Computed values

LDA gives VNbO4 (space group P2/c) a net magnetization of 0.3 μB per atom. HSE06 predicts that a substitutional Pb impurity at the Ti site in Ti2AlN MAX phase (6.25% Pb) has a density of states within about 0.4 eV of the Fermi energy of 0.322 states/eV per atom. HSEsol predicts that the (010) surface of In2B2As3Sb (space group Cm) (3.7 Å film) has a calculated lowest direct band-gap energy E_dir of 1.905 eV. r2SCAN gives the (110) surface of MgTaRuIr (space group F-43m) (15.4 Å film) a mean distance to the closest neighbouring atom of 2.644 Å, a film thickness (nucleus to nucleus) of 14.10 Å and a shortest interatomic contact of 2.559 Å. r²SCAN+D3(BJ)+SOC predicts that the (100) surface of LaRhGa intermetallic (space group P4/nmm, no. 129) (8.6 Å film) has a density of states within about 0.2 eV of the Fermi energy of 0.664 states/eV per atom. HISS predicts that the rubidium nickel sulfide Rb2NiS2 (space group Immm, no. 71) has a calculated lowest direct band-gap energy E_dir of 3.696 eV. PET-OMAD-S (machine-learned potential) gives a neutral Mo vacancy (site 6 of 6) in TiNbMo14 (space group Cmmm) (32-atom cell, from the pure elements) an energy of formation of 3.0 eV. AM05 gives the strontium oxide Sr4O3 (space group P-43m, no. 215) a mean atomic volume of 26 A^3/atom. r²SCAN+SOC gives a substitutional Sc impurity at the Ti site (site 3 of 3) in titanium chromium aluminum carbide Ti3CrAl2C2 (space group P3m1, no. 156) (1 in 12) (remark: doubtful: it includes the strain energy of another functional's geometry) a ΔE_sub of 0.8 eV. r²SCAN+SOC gives a neutral As vacancy (site 2 of 2) in Y6As3TeS2 (space group C2/m) (36-atom cell, from the pure elements) (remark: doubtful: it includes the strain energy of another functional's geometry) an energy of formation of 4.3 eV. r²SCAN+SOC gives MgZrPdAg (space group F-43m) an E_form of -0.4 eV/atom. r2SCAN gives the (100) surface of zirconium titanium germanide Zr2Ti3Ge4 (space group P21/c, no. 14) (13.0 Å film) a workfunction of 4.8 eV. r2SCAN gives Ga substituting for Cu (site 3 of 3) in AgCu3Zn4 (space group P4/mmm) (1 in 12) a ΔE_sub of 0.4 eV. HSE06 predicts that a substitutional Sn impurity at the In site (site 2 of 2) in In2Ga6AsSb7 (space group P1, no. 1) (1 in 6) (remark: doubtful) has a ΔE_sub of 0.9 eV. PBEsol gives ZnCd4SeS4 (space group P1, no. 1) a mean atomic volume of 24 A^3/atom. r2SCAN gives a Ge(110) slab (space group P42/mnm, no. 136) (9.2 Å film, hydrogen-capped) a valence band maximum below the vacuum level of 5.3 eV. PBEsol predicts that C substituting for N in Ca4N2ClI (space group R-3m) (1 in 8) has a total magnetization of the cell of 1 μ_B and a maximum site-projected spin moment of 0.604 μ_B. HSE06 predicts that the (110) surface of sodium lithium rhodium hydride Na2LiRhH6 (space group Fm-3m, no. 225) (7.6 Å film) has a valence band maximum below the vacuum level of 6.2 eV. SevenNet-0+D3(BJ) (machine-learned potential) predicts that the indium aluminum selenide InAl2Se3 (space group C2/m, no. 12) has a mean atomic volume of 26 A^3/atom. HSE06+D3(BJ) gives a substitutional Cl impurity at the S site (site 5 of 6) in tungsten molybdenum sulfide W2MoS6 (space group P1, no. 1) (1 in 24) (remark: doubtful) a calculated widest gap in the density of states around E_F of 0.855 eV. r²SCAN+D3(BJ) gives a substitutional Ge impurity at the Al site in strontium aluminum sulfide SrAl2S4 (space group Cccm, no. 66) (1 in 12) a ΔE_sub of 3.4 eV. PBEsol predicts that the (110) surface of Sc4ZrRu5 intermetallic (space group P4/mmm, no. 123) (9.0 Å film) has a workfunction of 4.1 eV. PBEsol gives the (001) surface of cesium protactinium fluoride Cs2PaF7 (space group C2/c, no. 15) (3.5 Å film) a valence band maximum below the vacuum level of 7.5 eV. PBEsol predicts that a nanosheet of Mg2Al2S2Se3 has a valence band maximum below the vacuum level of 4.8 eV. r²SCAN+D3(BJ)-ATM predicts that a neutral S vacancy (6-fold site) in Zr5P2S4 (space group R-3m) (33-atom cell, from the pure elements) has an energy of formation of 5.0 eV. r²SCAN+SOC predicts that the (110) surface of YAg8 intermetallic (space group I4/mmm, no. 139) (12.4 Å film) (remark: doubtful: it includes the strain energy of another functional's geometry) has a surface energy γ of 0.9 J/m^2. BLYP predicts that the (110) surface of MgNi2Al intermetallic (space group Fm-3m, no. 225) (6.2 Å film) has a density of states within about 0.2 eV of the Fermi energy of 0.571 states/eV per atom. HSE06 predicts that Sr2YSbO6 (space group P21/c, no. 14) has a mean atomic volume of 14 A^3/atom. rMS-RPBEl gives a neutral Sb vacancy in Al5P4Sb (space group I-4) (40-atom cell) a total magnetization of the cell of 0.999 μ_B and a maximum site-projected spin moment of 0.041 μ_B. HSE12s predicts that Ir4Rh intermetallic (space group R-3m, no. 166) has a calculated band-gap energy of 0.0 eV. r2SCAN gives the (100) surface of zinc vanadium oxide Zn2VO4 (space group C2/m, no. 12) (15.2 Å film) an electron affinity of 4.3 eV. N12 predicts that the neutral Sr vacancy in strontium calcium gallium silicide SrCaGaSi (space group Amm2, no. 38) (28-atom cell) has a density of states within about 0.4 eV of the Fermi energy of 0.489 states/eV per atom.